Computed values

With r²SCAN, we obtain for HfCo4Ir (space group F-43m) an elastic stiffness constant C11 of 330 GPa, an elastic stiffness constant C12 of 166 GPa and an elastic stiffness constant C44 of 85.7 GPa.
Calculations on C12H12N4O4Zn (space group P-1) with r²SCAN+rVV10 yield an elastic stiffness constant C45 of 0.1 GPa, an elastic stiffness constant C46 of -4.3 GPa and an elastic stiffness constant C56 of -1.2 GPa.
Calculations on ScZrFe4 (space group F-43m) with r²SCAN yield an elastic stiffness constant C11 of 223 GPa, an elastic stiffness constant C12 of 85.8 GPa and an elastic stiffness constant C44 of 90.7 GPa.
Calculations on MgCrB4 (space group Pbam) with r²SCAN yield an elastic stiffness constant C11 of 433 GPa, an elastic stiffness constant C12 of 139 GPa, an elastic stiffness constant C13 of 46.2 GPa, an elastic stiffness constant C22 of 429 GPa, an elastic stiffness constant C23 of 43.9 GPa and an elastic stiffness constant C33 of 330 GPa.
Calculations on La4MgTi3O12 (space group P-1) with r²SCAN+U yield an elastic stiffness constant C44 of 89.4 GPa, an elastic stiffness constant C55 of 92.6 GPa, an elastic stiffness constant C66 of 81.9 GPa, an elastic stiffness constant C14 of 1.6 GPa, an elastic stiffness constant C15 of 6.1 GPa and an elastic stiffness constant C16 of 1.5 GPa.
Calculations on Sc3Ta2NbC6 (space group C2/m) with r²SCAN yield an elastic stiffness constant C44 of 184 GPa, an elastic stiffness constant C55 of 182 GPa, an elastic stiffness constant C66 of 189 GPa, an elastic stiffness constant C15 of -13.5 GPa, an elastic stiffness constant C25 of 14.2 GPa and an elastic stiffness constant C35 of 0.6 GPa.
With r²SCAN, we obtain for Li2SrTa2O7 (space group Cmcm) an elastic stiffness constant C44 of 141 GPa, an elastic stiffness constant C55 of 84.8 GPa and an elastic stiffness constant C66 of 86.7 GPa.
With r²SCAN, we obtain for BaPtGe3 (space group I4mm) an elastic stiffness constant C11 of 142 GPa, an elastic stiffness constant C12 of 54.2 GPa, an elastic stiffness constant C13 of 55.8 GPa, an elastic stiffness constant C33 of 140 GPa, an elastic stiffness constant C44 of 48.7 GPa and an elastic stiffness constant C66 of 44.5 GPa.
With r²SCAN, we obtain for La4Bi2O9 (space group P1) an elastic stiffness constant C24 of 4.6 GPa, an elastic stiffness constant C25 of 8.3 GPa, an elastic stiffness constant C26 of 5.7 GPa, an elastic stiffness constant C34 of -0.2 GPa, an elastic stiffness constant C35 of 10.6 GPa and an elastic stiffness constant C36 of 6.2 GPa.
With r²SCAN, we obtain for CoNi4Rh4 (space group I4/mmm) an elastic stiffness constant C11 of 411 GPa, an elastic stiffness constant C12 of 92.0 GPa, an elastic stiffness constant C13 of 170 GPa, an elastic stiffness constant C33 of 321 GPa, an elastic stiffness constant C44 of 147 GPa and an elastic stiffness constant C66 of 47.8 GPa.
With r²SCAN, we obtain for BaPdPtAl5 (space group Imm2) an elastic stiffness constant C44 of 42.6 GPa, an elastic stiffness constant C55 of 47.7 GPa and an elastic stiffness constant C66 of 67.7 GPa.
With r²SCAN, we obtain for Na2BSO4F3 (space group P-1) an elastic stiffness constant C45 of 3.7 GPa, an elastic stiffness constant C46 of -2.1 GPa and an elastic stiffness constant C56 of 3.8 GPa.
With r²SCAN, we obtain for DyHg3 (space group P63/mmc) an elastic stiffness constant C11 of 91.4 GPa, an elastic stiffness constant C12 of 64.0 GPa, an elastic stiffness constant C13 of 53.4 GPa, an elastic stiffness constant C33 of 120 GPa and an elastic stiffness constant C44 of 21.1 GPa.
Calculations on Ag4FeF8 (space group C2/m) with r²SCAN+U yield an elastic stiffness constant C11 of 71.9 GPa, an elastic stiffness constant C12 of 39.6 GPa, an elastic stiffness constant C13 of 30.5 GPa, an elastic stiffness constant C22 of 44.4 GPa, an elastic stiffness constant C23 of 28.2 GPa and an elastic stiffness constant C33 of 42.0 GPa.
With r²SCAN+rVV10, we obtain for TiNb2S6 (space group C2/m) an elastic stiffness constant C44 of 52.3 GPa, an elastic stiffness constant C55 of 34.0 GPa, an elastic stiffness constant C66 of 30.2 GPa, an elastic stiffness constant C15 of 5.7 GPa, an elastic stiffness constant C25 of 13.4 GPa and an elastic stiffness constant C35 of 39.0 GPa.
With r²SCAN+rVV10, we obtain for HgGaCl4 (space group P-1) an elastic stiffness constant C11 of 24.6 GPa, an elastic stiffness constant C12 of 8.7 GPa, an elastic stiffness constant C13 of 7.8 GPa, an elastic stiffness constant C22 of 18.8 GPa, an elastic stiffness constant C23 of 8.0 GPa and an elastic stiffness constant C33 of 25.4 GPa.
With r²SCAN, we obtain for weberite-type Gd3NbO7 (space group C2221) an elastic stiffness constant C11 of 173 GPa, an elastic stiffness constant C12 of 78.4 GPa, an elastic stiffness constant C13 of 103 GPa, an elastic stiffness constant C22 of 275 GPa, an elastic stiffness constant C23 of 112 GPa and an elastic stiffness constant C33 of 298 GPa.
With r²SCAN, we obtain for Pt2AgGa (space group P4/mmm) an elastic stiffness constant C11 of 285 GPa, an elastic stiffness constant C12 of 113 GPa, an elastic stiffness constant C13 of 143 GPa, an elastic stiffness constant C33 of 227 GPa, an elastic stiffness constant C44 of 60.5 GPa and an elastic stiffness constant C66 of 41.5 GPa.
Calculations on Ni3Mo2O8(SeO3) (space group P-1) with r²SCAN+U yield an elastic stiffness constant C44 of 47.1 GPa, an elastic stiffness constant C55 of 54.0 GPa, an elastic stiffness constant C66 of 49.8 GPa, an elastic stiffness constant C14 of 5.7 GPa, an elastic stiffness constant C15 of 7.7 GPa and an elastic stiffness constant C16 of -1.8 GPa.
With r²SCAN+rVV10, we obtain for ReH7C2O5 (space group P-1) an elastic stiffness constant C11 of 46.4 GPa, an elastic stiffness constant C12 of 12.8 GPa, an elastic stiffness constant C13 of 9.7 GPa, an elastic stiffness constant C22 of 34.2 GPa, an elastic stiffness constant C23 of 11.9 GPa and an elastic stiffness constant C33 of 30.2 GPa.
Calculations on Sr2Mg2Ga (space group C2/c) with r²SCAN yield an elastic stiffness constant C11 of 44.3 GPa, an elastic stiffness constant C12 of 20.8 GPa, an elastic stiffness constant C13 of 16.1 GPa, an elastic stiffness constant C22 of 42.4 GPa, an elastic stiffness constant C23 of 18.1 GPa and an elastic stiffness constant C33 of 53.6 GPa.
Calculations on TiTaTe4 (space group C2/m) with r²SCAN+rVV10 yield an elastic stiffness constant C46 of -11.7 GPa.
With r²SCAN, we obtain for La6Al2SiS14 (space group P3) an elastic stiffness constant C15 of 2.3 GPa.
Calculations on C32H26N2O2S4 (space group P-1) with r²SCAN+rVV10 yield an elastic stiffness constant C11 of 23.4 GPa, an elastic stiffness constant C12 of 9.1 GPa, an elastic stiffness constant C13 of 7.8 GPa, an elastic stiffness constant C22 of 15.5 GPa, an elastic stiffness constant C23 of 8.6 GPa and an elastic stiffness constant C33 of 18.4 GPa.
Calculations on NbIr3In2 (space group P4/mmm) with r²SCAN yield an elastic stiffness constant C11 of 329 GPa, an elastic stiffness constant C12 of 143 GPa, an elastic stiffness constant C13 of 166 GPa, an elastic stiffness constant C33 of 298 GPa, an elastic stiffness constant C44 of 100 GPa and an elastic stiffness constant C66 of 75.0 GPa.
With r²SCAN, we obtain for beryllium diphosphide (space group C2/c) an elastic stiffness constant C44 of 91.0 GPa, an elastic stiffness constant C55 of 91.0 GPa, an elastic stiffness constant C66 of 92.4 GPa, an elastic stiffness constant C15 of 0.2 GPa, an elastic stiffness constant C25 of -0.4 GPa and an elastic stiffness constant C35 of -0.2 GPa.
With r²SCAN+rVV10, we obtain for C4H7NO6P2S2 (space group P-1) an elastic stiffness constant C44 of 23.9 GPa, an elastic stiffness constant C55 of 14.4 GPa, an elastic stiffness constant C66 of 11.2 GPa, an elastic stiffness constant C14 of 1.4 GPa, an elastic stiffness constant C15 of -2.3 GPa and an elastic stiffness constant C16 of 0.5 GPa.
Calculations on rhombohedral chromium(III) selenide with r²SCAN yield an elastic stiffness constant C11 of 126 GPa, an elastic stiffness constant C12 of 34.3 GPa, an elastic stiffness constant C13 of 37.1 GPa, an elastic stiffness constant C33 of 95.4 GPa, an elastic stiffness constant C44 of 44.7 GPa and an elastic stiffness constant C14 of -0.8 GPa.
Calculations on LiSbO3 (space group Pnna) with r²SCAN yield an elastic stiffness constant C11 of 288 GPa, an elastic stiffness constant C12 of 41.8 GPa, an elastic stiffness constant C13 of 95.1 GPa, an elastic stiffness constant C22 of 150 GPa, an elastic stiffness constant C23 of 76.2 GPa and an elastic stiffness constant C33 of 233 GPa.
With r²SCAN, we obtain for Na2Sb(SO4)F3 (space group Cmce) an elastic stiffness constant C44 of 25.1 GPa, an elastic stiffness constant C55 of 8.3 GPa and an elastic stiffness constant C66 of 16.9 GPa.
Calculations on Ni3Te2Se4 (space group C2/m) with r²SCAN yield an elastic stiffness constant C44 of 34.1 GPa, an elastic stiffness constant C55 of 44.4 GPa, an elastic stiffness constant C66 of 42.0 GPa, an elastic stiffness constant C15 of 13.8 GPa, an elastic stiffness constant C25 of -7.6 GPa and an elastic stiffness constant C35 of 5.2 GPa.
With r²SCAN+U, we obtain for Ca5Mn4O9 (space group Cm) an elastic stiffness constant C46 of 10.9 GPa.